First-principles data

Sc₆CoTe₂ (P6̄2m)
functional: r2SCAN
heat of formation: -0.69 eV/atom

NaBaPuCl₆ (P3̄1c)
functional: r2SCAN+U
heat of formation: -2.49 eV/atom

BaAgMgF₇ (P2₁/c)
functional: r2SCAN
heat of formation: -2.89 eV/atom

K₄Pa₃USe₈ (R3̄m)
functional: r2SCAN+rVV10
heat of formation: -1.58 eV/atom

Cu2FeBr6 (C2/c)
functional: r2SCAN+U+rVV10
heat of formation: -0.47 eV/atom

La14CSb8O7 (P4bm)
functional: r2SCAN+rVV10
heat of formation: -2.31 eV/atom

Li₂TaVS₄ (P6̄m2)
functional: r2SCAN
heat of formation: -1.39 eV/atom

NaC₆O₂Br₄ (P2₁/c)
functional: r2SCAN+rVV10
heat of formation: -0.27 eV/atom